Relaxed structures from a DFT study of Sc on Al's site next to Sc on Al's site in AlN (P63mc)

They can include metastable forms and reference structures, such as a clean host or a free molecule. Learned potentials proposed many of the starting structures, and made any amorphous part.

A periodic cell (Al148N150Sc2), relaxed in HSE06:
300
Lattice="15.5237 0 0 -7.7618 13.4439 0 0 0 14.9044" pbc="T T T"
Al 0.003 1.795 -0.001
Al 3.102 1.796 -0.001
Al -1.544 4.493 0.001
Al 1.554 4.478 -0.001
Al 7.752 4.494 0.002
Al -0.01 7.15 0
Al 6.215 7.156 0.002
Al -6.196 12.55 0.001
Al -3.128 12.55 0
N 1.549 9.692 1.849
N -0.147 12.629 1.849
N 0.003 1.795 1.897
N 3.099 1.796 1.896
N 6.187 1.822 1.895
N 9.31 1.798 1.899
N 12.439 1.824 1.897
N -1.55 4.482 1.899
N 1.552 4.475 1.896
N 4.654 4.48 1.896
N 7.758 4.486 1.901
N 10.866 4.485 1.898
N -0.015 7.134 1.897
N 3.118 7.137 1.895
N -3.107 7.169 1.898
N 6.211 7.165 1.901
N 9.313 7.17 1.896
N -4.66 9.858 1.898
N -1.552 9.86 1.897
N 4.659 9.853 1.899
N 7.764 9.857 1.898
N -6.208 12.55 1.899
N -3.144 12.553 1.897
N 3.23 12.621 1.93
N 6.247 12.55 1.897
Sc 1.532 11.64 2.443
Al 1.552 0.897 2.483
Al 4.648 0.902 2.481
Al 7.73 0.932 2.483
Al 10.893 0.941 2.499
Al 13.976 0.9 2.483
Al 0 3.585 2.483
Al 3.104 3.585 2.483
Al 6.202 3.598 2.487
Al 9.312 3.593 2.486
Al 12.424 3.601 2.489
Al -1.562 6.263 2.489
Al 1.552 6.264 2.481
Al 4.664 6.262 2.487
Al 7.764 6.276 2.487
Al 10.864 6.276 2.483
Al -0.018 8.914 2.484
Al 3.119 8.918 2.483
Al -3.108 8.961 2.482
Al 6.215 8.957 2.486
Al 9.315 8.96 2.483
Al -4.671 11.649 2.489
Al 7.778 11.648 2.489
Al -1.604 11.661 2.484
Al 4.709 11.652 2.499
N 1.552 0.896 4.382
N 4.656 0.897 4.381
N 7.759 0.899 4.386
N 10.869 0.91 4.398
N 13.97 0.896 4.385
N -0.001 3.586 4.382
N 3.105 3.585 4.381
N 6.208 3.589 4.384
N 9.313 3.587 4.385
N 12.419 3.59 4.387
N -1.556 6.273 4.386
N 1.552 6.273 4.381
N 4.659 6.272 4.384
N 7.763 6.275 4.383
N 10.865 6.275 4.381
N -3.105 8.963 4.381
N -0.002 8.958 4.385
N 3.106 8.959 4.386
N 6.21 8.961 4.385
N 9.314 8.962 4.381
N -4.66 11.65 4.386
N 4.67 11.647 4.398
N 7.766 11.65 4.387
N -1.558 11.653 4.385
N 1.548 11.649 4.504
Al 0.001 1.793 4.966
Al 3.103 1.794 4.967
Al 6.205 1.797 4.97
Al 9.312 1.796 4.977
Al 12.423 1.799 4.978
Al -1.551 4.482 4.971
Al 1.552 4.48 4.967
Al 4.655 4.481 4.97
Al 7.76 4.483 4.969
Al 10.866 4.484 4.969
Al -3.107 7.171 4.968
Al -0.002 7.165 4.971
Al 3.106 7.165 4.97
Al 6.21 7.169 4.969
Al 9.314 7.171 4.968
Al 1.551 9.842 5.003
Al -4.658 9.858 4.968
Al -1.553 9.859 4.969
Al 4.659 9.857 4.977
Al 7.763 9.857 4.969
Al -6.209 12.549 4.971
Al -3.11 12.55 4.97
Al 6.217 12.548 4.978
Al -0.015 12.556 5.003
Al 3.119 12.556 4.989
N 0.001 1.794 6.863
N 3.104 1.793 6.864
N 6.206 1.795 6.866
N 9.314 1.792 6.876
N 12.42 1.795 6.875
N -1.551 4.482 6.866
N 1.552 4.481 6.864
N 4.655 4.481 6.866
N 7.76 4.482 6.865
N 10.866 4.484 6.865
N -3.106 7.171 6.865
N -0.001 7.168 6.867
N 3.105 7.167 6.866
N 6.209 7.169 6.865
N 9.314 7.171 6.865
N 1.552 9.847 6.894
N -4.658 9.858 6.865
N -1.553 9.859 6.867
N 4.656 9.859 6.876
N 7.763 9.858 6.865
N -6.209 12.549 6.866
N -3.108 12.549 6.867
N 6.212 12.548 6.875
N -0.011 12.554 6.894
N 3.116 12.555 6.888
Al 9.314 3.589 7.45
Al 6.212 8.961 7.45
Al 1.552 0.898 7.45
Al 4.655 0.898 7.451
Al 7.756 0.902 7.461
Al 10.869 0.898 7.467
Al 13.975 0.899 7.451
Al 0.001 3.585 7.45
Al 3.104 3.585 7.451
Al 6.208 3.587 7.451
Al 12.419 3.59 7.451
Al -1.554 6.273 7.45
Al 1.552 6.272 7.451
Al 4.658 6.272 7.451
Al 7.762 6.275 7.45
Al 10.866 6.275 7.451
Al -3.107 8.962 7.451
Al -0.005 8.958 7.46
Al 3.107 8.955 7.461
Al 9.315 8.962 7.451
Al 7.766 11.65 7.451
Al -4.659 11.651 7.45
Al -1.56 11.65 7.46
Al 1.555 11.654 7.45
Al 4.659 11.653 7.467
N 1.552 0.897 9.347
N 4.654 0.898 9.347
N 13.976 0.9 9.344
N 0 3.585 9.347
N 3.104 3.585 9.348
N 6.208 3.587 9.347
N 9.314 3.592 9.344
N 12.418 3.591 9.345
N -1.555 6.274 9.345
N 1.552 6.271 9.347
N 4.657 6.273 9.347
N 7.762 6.275 9.346
N 10.866 6.275 9.348
N -3.108 8.961 9.347
N 6.214 8.96 9.344
N 9.314 8.962 9.348
N -4.659 11.65 9.345
N 7.766 11.649 9.345
N 7.756 0.9 9.353
N 10.867 0.894 9.372
N -0.005 8.959 9.354
N 3.105 8.957 9.353
N -1.558 11.649 9.354
N 1.556 11.654 9.364
N 4.655 11.653 9.372
Al 0.003 1.795 9.935
Al 3.103 1.793 9.935
Al 6.204 1.796 9.935
Al 9.307 1.802 9.927
Al 12.428 1.8 9.927
Al -1.551 4.483 9.931
Al 1.552 4.48 9.935
Al 4.656 4.481 9.933
Al 7.76 4.484 9.932
Al 10.866 4.484 9.934
Al -3.106 7.17 9.934
Al -0.001 7.165 9.932
Al 3.104 7.164 9.935
Al 6.21 7.168 9.932
Al 9.314 7.17 9.934
Al 4.661 9.849 9.927
Al -4.658 9.859 9.934
Al -1.558 9.856 9.934
Al 1.551 9.854 9.931
Al 7.763 9.858 9.934
Al -6.208 12.549 9.931
Al -3.11 12.55 9.932
Al -0.006 12.55 9.931
Al 6.22 12.553 9.927
Al 3.102 12.547 9.969
N 0.003 1.795 11.833
N 3.103 1.794 11.832
N 6.201 1.797 11.83
N 9.299 1.81 11.814
N 12.436 1.807 11.815
N -1.548 4.484 11.826
N 1.553 4.48 11.832
N 4.655 4.48 11.83
N 7.757 4.486 11.827
N 10.866 4.484 11.831
N -3.106 7.17 11.831
N -0.001 7.16 11.825
N 3.104 7.162 11.83
N 6.21 7.165 11.827
N 9.313 7.17 11.831
N 1.548 9.844 11.829
N 4.664 9.838 11.814
N -4.658 9.859 11.831
N -1.559 9.856 11.828
N 7.763 9.858 11.831
N -6.205 12.551 11.826
N -3.114 12.552 11.825
N -0.015 12.552 11.829
N 6.23 12.556 11.815
N 3.102 12.547 11.914
Al 1.553 0.897 12.418
Al 4.653 0.898 12.418
Al 7.757 0.906 12.407
Al 13.975 0.899 12.415
Al 10.867 0.955 12.388
Al 0 3.587 12.418
Al 3.104 3.585 12.417
Al 6.207 3.589 12.416
Al 9.308 3.597 12.418
Al 12.424 3.596 12.416
Al -1.554 6.272 12.416
Al 1.551 6.27 12.418
Al 4.658 6.271 12.416
Al 7.761 6.274 12.418
Al 10.866 6.276 12.419
Al -0.013 8.948 12.408
Al -3.109 8.961 12.42
Al 3.11 8.954 12.407
Al 6.217 8.952 12.418
Al 9.315 8.962 12.419
Al -1.572 11.648 12.408
Al 1.508 11.626 12.422
Al 4.708 11.623 12.388
Al -4.66 11.651 12.416
Al 7.774 11.651 12.416
N 1.553 0.897 14.317
N 4.653 0.898 14.317
N 7.759 0.913 14.302
N 13.969 0.896 14.318
N 10.869 1.083 14.258
N 0.001 3.586 14.317
N 3.104 3.585 14.315
N 6.206 3.592 14.313
N 9.298 3.623 14.315
N 12.434 3.624 14.311
N -1.558 6.272 14.311
N 1.552 6.27 14.317
N 4.66 6.268 14.313
N 7.763 6.275 14.315
N 10.865 6.28 14.316
N -0.034 8.923 14.298
N 6.234 8.931 14.315
N -3.113 8.959 14.317
N 3.118 8.952 14.302
N 9.319 8.959 14.316
N -4.662 11.648 14.312
N -1.605 11.642 14.298
N 1.409 11.569 14.325
N 4.819 11.561 14.258
N 7.802 11.646 14.311
Sc 3.14 12.568 14.784
Al 6.201 1.803 14.901
Al 9.297 1.842 14.899
Al 12.439 1.847 14.902
Al 4.654 4.48 14.903
Al 10.866 4.492 14.9
Al -3.106 7.169 14.902
Al 3.109 7.159 14.901
Al 9.314 7.17 14.902
Al 1.522 9.78 14.877
Al 4.691 9.82 14.899
Al -4.659 9.859 14.902
Al -1.561 9.854 14.896
Al 7.77 9.854 14.9
Al 6.266 12.538 14.902
Al -0.084 12.562 14.878

A periodic cell (Al148N150Sc2, charge -1, net moment 1 μB), relaxed in HSE06:
300
Lattice="15.5237 0 0 -7.7618 13.4439 0 0 0 14.9044" pbc="T T T"
Al -0.017 1.798 0.005
Al 12.437 1.798 0.003
Al -1.548 4.485 0.001
Al 1.551 4.484 0
Al 10.88 4.496 0.003
Al -3.109 7.154 0.005
Al 0.001 7.169 0
Al 3.102 7.17 0.004
Al 9.321 7.179 0.001
Al -4.661 9.855 0
Al 7.762 9.86 -0.001
Al -6.216 12.548 0
Al -3.111 12.545 0.005
Al 6.22 12.551 0.001
N -0.006 1.797 1.904
N 3.098 1.791 1.899
N 9.313 1.793 1.899
N 12.421 1.795 1.904
N -1.551 4.483 1.9
N 1.551 4.482 1.9
N 4.652 4.491 1.903
N 7.763 4.489 1.903
N 10.869 4.483 1.904
N -3.105 7.164 1.904
N -0.001 7.17 1.9
N 3.102 7.169 1.903
N 6.209 7.171 1.899
N 9.317 7.171 1.902
N -4.662 9.851 1.904
N -1.558 9.855 1.899
N 1.557 9.851 1.903
N 4.657 9.859 1.899
N 7.76 9.859 1.9
N -6.219 12.549 1.904
N -3.126 12.536 1.929
N 3.111 12.547 1.903
N 6.211 12.551 1.902
N 6.197 1.813 2.074
N 0.01 12.528 2.074
Al 1.547 0.896 2.486
Al 4.645 0.884 2.523
Al 7.756 0.894 2.539
Al 10.863 0.895 2.485
Al 13.969 0.897 2.488
Al 0 3.587 2.485
Al 3.107 3.583 2.483
Al 6.206 3.608 2.519
Al 9.31 3.584 2.485
Al 12.42 3.586 2.485
Al -1.552 6.274 2.485
Al 1.551 6.274 2.485
Al 4.655 6.277 2.486
Al 7.763 6.277 2.484
Al 10.865 6.273 2.488
Al -3.108 8.96 2.486
Al -0.001 8.967 2.483
Al 3.106 8.96 2.486
Al 6.208 8.963 2.482
Al 9.312 8.961 2.485
Al -4.67 11.645 2.49
Al -1.57 11.649 2.523
Al 1.57 11.638 2.519
Al 4.66 11.652 2.484
Al 7.759 11.651 2.485
N 1.545 0.897 4.385
N 4.636 0.887 4.42
N 7.775 0.905 4.435
N 10.869 0.896 4.388
N 13.97 0.896 4.384
N -0.002 3.586 4.383
N 3.103 3.586 4.385
N 6.207 3.613 4.416
N 9.314 3.588 4.388
N 12.42 3.587 4.383
N -1.553 6.273 4.383
N 1.551 6.274 4.383
N 4.655 6.279 4.385
N 7.762 6.28 4.384
N 10.865 6.275 4.384
N -3.109 8.957 4.385
N -0.001 8.962 4.385
N 3.107 8.959 4.385
N 6.209 8.963 4.382
N 9.309 8.961 4.383
N -4.671 11.644 4.392
N -1.571 11.639 4.42
N 1.574 11.636 4.416
N 7.757 11.649 4.383
N 4.662 11.65 4.384
Al -0.004 1.794 4.967
Al 3.095 1.794 4.978
Al 6.205 1.8 4.955
Al 9.32 1.797 4.985
Al 12.42 1.794 4.965
Al -1.553 4.482 4.968
Al 1.551 4.482 4.966
Al 4.651 4.49 4.978
Al 7.764 4.49 4.977
Al 10.867 4.483 4.965
Al -3.106 7.168 4.968
Al -0.001 7.17 4.966
Al 3.104 7.17 4.969
Al 6.209 7.172 4.968
Al 9.313 7.172 4.968
Al -4.662 9.855 4.968
Al -1.557 9.851 4.978
Al 1.556 9.851 4.978
Al 4.657 9.859 4.968
Al 7.76 9.858 4.968
Al -6.217 12.547 4.968
Al -3.119 12.54 4.986
Al 0.003 12.541 4.955
Al 3.112 12.547 4.977
Al 6.209 12.547 4.968
N -0.004 1.795 6.864
N 3.094 1.797 6.872
N 6.205 1.796 6.865
N 9.32 1.797 6.88
N 12.423 1.796 6.861
N -1.552 4.482 6.865
N 1.548 4.484 6.862
N 4.651 4.487 6.873
N 7.764 4.488 6.871
N 10.87 4.484 6.861
N -3.105 7.167 6.864
N -0.001 7.166 6.862
N 3.103 7.17 6.866
N 6.208 7.172 6.866
N 9.314 7.171 6.866
N -1.555 9.849 6.872
N -4.661 9.854 6.863
N 1.553 9.852 6.873
N 4.658 9.858 6.866
N 7.76 9.859 6.866
N -6.217 12.548 6.863
N -3.113 12.544 6.881
N 0 12.543 6.865
N 3.11 12.547 6.871
N 6.209 12.548 6.866
Al 1.545 0.895 7.45
Al 4.654 0.9 7.445
Al 7.757 0.894 7.444
Al 10.874 0.896 7.447
Al 6.208 3.586 7.448
Al 9.317 3.592 7.447
Al 12.419 3.586 7.449
Al -3.11 8.959 7.45
Al -4.667 11.647 7.448
Al -1.551 11.648 7.445
Al 1.552 11.651 7.448
Al 13.97 0.897 7.45
Al -0.001 3.586 7.451
Al 3.099 3.59 7.45
Al -1.553 6.274 7.451
Al 1.551 6.274 7.451
Al 4.656 6.277 7.454
Al 7.761 6.278 7.454
Al 10.866 6.274 7.45
Al 0 8.957 7.45
Al 3.106 8.961 7.454
Al 6.209 8.963 7.454
Al 9.312 8.962 7.454
Al 4.659 11.65 7.454
Al 7.759 11.651 7.454
N 1.543 0.892 9.341
N 4.65 0.901 9.341
N 10.879 0.895 9.333
N 13.971 0.896 9.346
N -0.001 3.586 9.347
N 3.099 3.592 9.34
N 6.209 3.588 9.347
N 9.319 3.598 9.333
N 12.42 3.587 9.345
N -1.553 6.274 9.347
N 1.552 6.274 9.348
N 4.657 6.279 9.347
N 7.761 6.279 9.348
N 10.865 6.275 9.346
N -3.114 8.957 9.341
N 0.002 8.955 9.34
N 3.108 8.961 9.347
N 9.311 8.962 9.35
N -4.67 11.645 9.337
N -1.552 11.645 9.341
N 4.661 11.649 9.348
N 7.759 11.65 9.35
N 1.554 11.65 9.347
N 7.759 0.896 9.353
N 6.209 8.963 9.351
Al -0.003 1.793 9.935
Al 3.092 1.798 9.917
Al 6.201 1.796 9.937
Al 9.329 1.802 9.9
Al 12.421 1.794 9.934
Al -1.553 4.482 9.936
Al 1.551 4.483 9.937
Al 4.653 4.484 9.929
Al 7.765 4.484 9.928
Al 10.868 4.484 9.934
Al -3.107 7.169 9.935
Al 0 7.169 9.937
Al 3.104 7.171 9.937
Al 6.209 7.171 9.939
Al 9.314 7.171 9.937
Al -1.555 9.846 9.917
Al -4.66 9.859 9.938
Al 1.552 9.855 9.929
Al 4.657 9.859 9.939
Al 7.761 9.859 9.939
Al -6.212 12.547 9.938
Al -3.115 12.543 9.906
Al -0.002 12.54 9.937
Al 6.209 12.548 9.937
Al 3.108 12.551 9.928
N -0.007 1.796 11.828
N 3.074 1.806 11.8
N 6.192 1.797 11.843
N 9.356 1.817 11.772
N 12.428 1.798 11.828
N -1.551 4.483 11.832
N 1.548 4.485 11.833
N 4.645 4.49 11.818
N 7.774 4.488 11.818
N 10.875 4.488 11.828
N -3.105 7.163 11.828
N 0 7.166 11.833
N 3.103 7.17 11.83
N 6.209 7.171 11.836
N 9.317 7.172 11.832
N -1.557 9.827 11.8
N 1.553 9.846 11.818
N -4.659 9.857 11.833
N 4.657 9.86 11.836
N 7.761 9.859 11.835
N -6.213 12.548 11.833
N -3.127 12.536 11.781
N -0.006 12.531 11.843
N 6.212 12.55 11.832
N 3.116 12.556 11.818
Al 7.805 0.922 12.347
Al 1.543 0.898 12.419
Al 4.608 0.877 12.374
Al 10.873 0.902 12.414
Al 13.971 0.898 12.421
Al -0.001 3.586 12.42
Al 3.103 3.585 12.415
Al 6.209 3.614 12.415
Al 9.322 3.589 12.414
Al 12.421 3.587 12.42
Al -1.553 6.274 12.42
Al 1.552 6.275 12.421
Al 4.654 6.275 12.423
Al 7.765 6.275 12.424
Al 10.867 6.274 12.421
Al -3.109 8.954 12.419
Al -0.002 8.962 12.415
Al 3.104 8.961 12.423
Al 6.209 8.963 12.424
Al 9.314 8.963 12.424
Al -1.594 11.62 12.374
Al 1.576 11.638 12.415
Al -4.659 11.651 12.434
Al 4.659 11.655 12.424
Al 7.762 11.652 12.424
N 4.456 0.824 14.223
N 7.954 1.008 14.161
N -1.716 11.514 14.223
N 1.5 0.897 14.316
N 10.917 0.901 14.314
N 13.974 0.898 14.318
N -0.002 3.589 14.319
N 3.099 3.592 14.318
N 9.342 3.628 14.314
N 12.428 3.591 14.32
N 6.209 3.739 14.276
N -1.551 6.272 14.319
N 1.55 6.273 14.32
N 4.645 6.298 14.318
N 7.776 6.304 14.319
N 10.869 6.276 14.318
N -3.131 8.919 14.316
N 3.119 8.941 14.318
N 0.002 8.955 14.318
N 6.212 8.965 14.32
N 9.31 8.963 14.32
N -4.692 11.632 14.328
N 1.685 11.575 14.276
N 4.69 11.65 14.319
N 7.759 11.649 14.32
Sc 6.19 1.713 14.881
Al 3.047 1.788 14.895
Al 9.383 1.833 14.892
Al 4.654 4.512 14.901
Al 7.77 4.51 14.897
Al 6.21 7.173 14.901
Al -1.586 9.812 14.895
Al 1.576 9.842 14.901
Al 4.659 9.859 14.901
Al 3.133 12.542 14.897
Sc -0.079 12.572 14.881

A periodic cell (Al148N150Sc2), relaxed in DD-r2SCAN (23.6% exact exchange):
300
Lattice="15.468 0 0 -7.734 13.3956 0 0 0 14.8518" pbc="T T T"
Al 0.002 1.788 0.001
Al 3.09 1.79 0.001
Al 6.178 1.797 -0.001
Al 12.394 1.842 0
Al -1.54 4.477 0.003
Al 1.547 4.462 0.001
Al 4.637 4.464 0
Al 7.723 4.478 0.003
Al -3.096 7.144 -0.001
Al -0.011 7.124 0.001
Al 6.192 7.13 0.003
Al 9.28 7.145 -0.001
Al -4.643 9.824 -0.001
Al -6.174 12.505 0.003
Al -3.118 12.505 0.001
Al 6.244 12.493 0
N 1.543 9.653 1.843
N -0.151 12.586 1.843
N 0.002 1.789 1.892
N 3.087 1.79 1.891
N 6.164 1.816 1.89
N 9.276 1.792 1.894
N 12.394 1.818 1.892
N -1.545 4.466 1.894
N 1.546 4.459 1.891
N 4.637 4.464 1.891
N 7.73 4.47 1.896
N 10.826 4.469 1.893
N -3.096 7.143 1.893
N -0.016 7.108 1.892
N 3.107 7.111 1.89
N 6.188 7.14 1.896
N 9.279 7.145 1.891
N -4.643 9.823 1.893
N -1.547 9.825 1.892
N 4.642 9.818 1.894
N 7.736 9.822 1.892
N -6.186 12.505 1.894
N -3.134 12.508 1.892
N 6.224 12.505 1.892
N 3.222 12.578 1.924
Sc 1.526 11.599 2.433
Al 1.545 0.894 2.477
Al 4.631 0.899 2.474
Al 7.701 0.929 2.476
Al 10.854 0.939 2.492
Al 13.926 0.897 2.476
Al -0.001 3.572 2.476
Al 3.092 3.572 2.476
Al 6.179 3.585 2.48
Al 9.278 3.58 2.479
Al 12.379 3.588 2.483
Al -1.557 6.241 2.482
Al 1.546 6.242 2.474
Al 4.647 6.24 2.48
Al 7.736 6.253 2.48
Al 10.824 6.254 2.476
Al -3.098 8.929 2.475
Al -0.019 8.882 2.477
Al 3.107 8.885 2.476
Al 6.192 8.925 2.479
Al 9.281 8.928 2.476
Al -4.655 11.608 2.482
Al -1.6 11.619 2.477
Al 4.692 11.611 2.492
Al 7.749 11.607 2.482
N 1.546 0.893 4.368
N 4.638 0.894 4.367
N 7.73 0.896 4.372
N 10.829 0.907 4.384
N 13.92 0.893 4.371
N -0.001 3.573 4.368
N 3.093 3.573 4.368
N 6.185 3.576 4.371
N 9.279 3.575 4.371
N 12.374 3.578 4.373
N 4.641 6.249 4.371
N -1.551 6.251 4.372
N 1.546 6.25 4.367
N 7.734 6.253 4.37
N 10.826 6.253 4.367
N -3.095 8.931 4.367
N -0.002 8.926 4.371
N 3.094 8.927 4.372
N 6.187 8.929 4.371
N 9.281 8.93 4.367
N -4.644 11.608 4.372
N -1.553 11.611 4.371
N 4.652 11.606 4.384
N 7.738 11.608 4.373
N 1.542 11.608 4.492
Al 0 1.787 4.951
Al 3.091 1.787 4.951
Al 6.182 1.79 4.954
Al 9.278 1.789 4.961
Al 12.377 1.793 4.962
Al -1.546 4.466 4.955
Al 1.546 4.464 4.951
Al 4.638 4.465 4.955
Al 7.732 4.467 4.953
Al 10.826 4.468 4.953
Al -3.096 7.145 4.952
Al -0.002 7.14 4.955
Al 3.094 7.139 4.954
Al 6.187 7.143 4.953
Al 9.28 7.145 4.952
Al -4.642 9.823 4.952
Al -1.548 9.824 4.953
Al 1.545 9.807 4.987
Al 4.641 9.822 4.961
Al 7.735 9.822 4.953
Al -6.187 12.504 4.955
Al -3.1 12.505 4.955
Al -0.016 12.511 4.987
Al 3.107 12.511 4.974
Al 6.194 12.503 4.962
N 0.001 1.788 6.84
N 3.092 1.787 6.841
N 6.183 1.789 6.844
N -1.546 4.466 6.843
N 1.546 4.465 6.841
N 4.638 4.465 6.844
N 7.732 4.466 6.842
N 10.826 4.468 6.842
N -3.096 7.145 6.842
N -0.002 7.142 6.844
N 3.093 7.141 6.844
N 6.186 7.143 6.842
N 9.28 7.145 6.842
N -4.642 9.823 6.842
N -1.548 9.824 6.845
N 7.735 9.823 6.842
N -6.187 12.504 6.843
N -3.097 12.504 6.844
N 9.28 1.786 6.854
N 12.374 1.789 6.853
N 1.545 9.812 6.871
N 4.639 9.824 6.854
N -0.012 12.509 6.871
N 3.104 12.51 6.866
N 6.189 12.503 6.853
Al 1.546 0.895 7.426
Al 4.637 0.895 7.426
Al 7.728 0.899 7.436
Al 10.829 0.895 7.443
Al 13.924 0.896 7.427
Al 0 3.572 7.426
Al 3.092 3.572 7.427
Al 6.185 3.574 7.426
Al 9.28 3.577 7.425
Al 12.373 3.577 7.426
Al 1.546 6.249 7.426
Al 4.64 6.25 7.426
Al -1.549 6.251 7.426
Al 7.734 6.252 7.425
Al 10.826 6.253 7.427
Al -3.096 8.93 7.426
Al -0.006 8.926 7.436
Al 3.095 8.923 7.436
Al 6.189 8.929 7.425
Al 9.281 8.93 7.427
Al -4.643 11.609 7.426
Al -1.555 11.609 7.436
Al 1.549 11.612 7.426
Al 4.641 11.612 7.443
Al 7.737 11.608 7.426
N 1.546 0.894 9.316
N 4.637 0.895 9.315
N 7.728 0.897 9.322
N 10.827 0.891 9.341
N 13.925 0.897 9.313
N 0 3.573 9.316
N 3.092 3.572 9.316
N 6.185 3.574 9.315
N 9.279 3.579 9.313
N 12.373 3.578 9.314
N 1.545 6.249 9.315
N -1.55 6.252 9.314
N 4.64 6.25 9.316
N 7.734 6.252 9.314
N 10.826 6.253 9.316
N -3.097 8.929 9.315
N -0.006 8.927 9.323
N 3.093 8.924 9.322
N 6.191 8.928 9.313
N 9.28 8.93 9.317
N -4.643 11.608 9.314
N -1.553 11.608 9.323
N 1.55 11.612 9.334
N 4.637 11.612 9.341
N 7.737 11.607 9.314
Al 0.002 1.788 9.902
Al 3.091 1.787 9.901
Al 6.18 1.79 9.901
Al 9.272 1.796 9.894
Al 12.383 1.794 9.893
Al -1.546 4.467 9.898
Al 1.546 4.464 9.901
Al 4.638 4.465 9.9
Al 7.731 4.468 9.898
Al 10.826 4.468 9.9
Al -3.096 7.144 9.9
Al -0.002 7.139 9.899
Al 3.092 7.138 9.901
Al 6.187 7.142 9.899
Al 9.28 7.145 9.901
Al -4.642 9.823 9.9
Al -1.553 9.821 9.901
Al 1.544 9.818 9.898
Al 4.643 9.813 9.894
Al 7.735 9.822 9.9
Al -6.186 12.504 9.898
Al -3.1 12.505 9.899
Al -0.007 12.505 9.898
Al 3.09 12.502 9.937
Al 6.197 12.508 9.893
N 0.003 1.789 11.793
N 3.091 1.788 11.791
N 6.178 1.791 11.79
N 9.265 1.804 11.774
N 12.391 1.801 11.775
N -1.543 4.468 11.786
N 1.546 4.464 11.791
N 4.637 4.464 11.789
N 7.728 4.47 11.787
N 10.826 4.468 11.791
N -3.095 7.144 11.79
N -0.002 7.134 11.785
N 3.092 7.136 11.79
N 6.187 7.139 11.787
N 9.279 7.145 11.791
N -4.642 9.824 11.79
N -1.554 9.82 11.788
N 1.541 9.809 11.79
N 4.647 9.803 11.774
N 7.734 9.823 11.791
N -6.184 12.506 11.786
N -3.104 12.507 11.785
N -0.016 12.507 11.79
N 6.208 12.511 11.775
N 3.09 12.502 11.877
Al 10.827 0.953 12.346
Al 4.691 11.58 12.346
Al 1.547 0.894 12.376
Al 4.635 0.895 12.376
Al 7.728 0.903 12.365
Al 13.924 0.896 12.373
Al 0 3.574 12.376
Al 3.092 3.572 12.375
Al 6.184 3.576 12.374
Al 9.274 3.585 12.376
Al 12.379 3.584 12.374
Al -1.549 6.25 12.374
Al 1.545 6.248 12.375
Al 4.641 6.248 12.374
Al 7.733 6.252 12.375
Al 10.826 6.254 12.377
Al -3.099 8.928 12.377
Al -0.014 8.916 12.366
Al 3.098 8.922 12.364
Al 6.194 8.92 12.376
Al 9.281 8.93 12.377
Al -4.644 11.61 12.374
Al -1.567 11.607 12.366
Al 1.5 11.584 12.381
Al 7.746 11.609 12.374
N 10.829 1.083 14.208
N -0.035 8.89 14.249
N 4.805 11.517 14.208
N -1.6 11.601 14.249
N 1.547 0.894 14.268
N 4.635 0.895 14.268
N 7.73 0.911 14.253
N 13.918 0.893 14.269
N 0 3.573 14.268
N 3.092 3.572 14.266
N 6.183 3.579 14.264
N 9.264 3.611 14.266
N 12.389 3.612 14.262
N -1.553 6.249 14.263
N 1.545 6.247 14.268
N 4.643 6.246 14.264
N 7.735 6.253 14.266
N 10.826 6.258 14.267
N -3.102 8.927 14.268
N 3.106 8.92 14.253
N 6.211 8.898 14.266
N 9.285 8.927 14.267
N 1.399 11.525 14.278
N -4.646 11.607 14.263
N 7.774 11.604 14.262
Sc 3.128 12.524 14.728
Al 9.262 1.836 14.848
Al 10.827 4.476 14.849
Al 1.516 9.743 14.827
Al -1.557 9.819 14.845
Al 4.674 9.784 14.848
Al 7.742 9.819 14.849
Al -0.086 12.517 14.827
Al 3.097 7.133 14.85
